Q: What does DFT (PBE) give for AsClCuGa in No. 9?
A: The shortest distance between two atoms is 2.318 Å.

Q: What does DFT (PBE) give for HfZr5N6 in C2/m?
A: The shortest distance between two atoms is 2.249 Å.

Q: What does DFT (PBE) give for ordered Ge0.5Si0.5O2 in No. 4?
A: The shortest distance between two atoms is 1.635 Å.

Task: estimate the DFT (PBE) result for MoO4Ta in No. 14.
Answer: shortest distance between two atoms 2.001 Å

Q: What does DFT (PBE) give for HfZrO4 in P21?
A: The shortest distance between two atoms is 2.043 Å.

Task: estimate the DFT (PBEsol) result for Cl3CrCs in No. 12 (remark: not the ground state).
Answer: shortest distance between two atoms 2.355 Å

Task: estimate the DFT (PBEsol) result for ordered Mg0.25Cd0.75S0.5Se0.5 in No. 8.
Answer: shortest distance between two atoms 2.438 Å

Q: What does DFT (PBE) give for CoNiGeSi in P21?
A: The shortest distance between two atoms is 2.312 Å.

Task: estimate the DFT (PBE) result for ordered Sb2Se0.5Te2.5 in No. 8.
Answer: shortest distance between two atoms 2.787 Å

Q: What does DFT (PBEsol) give for TiO2(B) in C2/m?
A: The shortest distance between two atoms is 1.763 Å.

Task: estimate the DFT (PBEsol) result for NbO4V in No. 14.
Answer: shortest distance between two atoms 1.971 Å

Q: What does DFT (PBEsol) give for Ti2SiGe3 in P2/c?
A: The shortest distance between two atoms is 2.576 Å.

Q: What does DFT (PBE) give for AgAl3 in P2/c?
A: The shortest distance between two atoms is 2.831 Å.

Task: estimate the DFT (PBE) result for Pd2GeSi in P21/m.
Answer: shortest distance between two atoms 2.449 Å

Q: What does DFT (PBEsol) give for MoSi6W2 in No. 12?
A: The shortest distance between two atoms is 2.584 Å.

Q: What does DFT (PBEsol) give for the (110) HLi surface in No. 225 (4.2 Å thick layer) (remark: doubtful)?
A: The shortest distance between two atoms is 1.919 Å.

Q: What does DFT (PBEsol) give for GeSi3C3Sn in Cm?
A: The shortest distance between two atoms is 1.913 Å.

Task: estimate the DFT (PBEsol) result for Ga4AlPAs4 in Cm.
Answer: shortest distance between two atoms 2.362 Å